DFT results

When La2ScAl3O9 (P-3m1) is calculated with DFT-r2SCAN, the me* is 0.91 m0.
When a two-dimensional (2D) nanosheet of SnSSe (in-plane uniaxial ε = +1.5%, ⊥ shortest lattice translation) is calculated with MS2, the me* is 0.37 m0.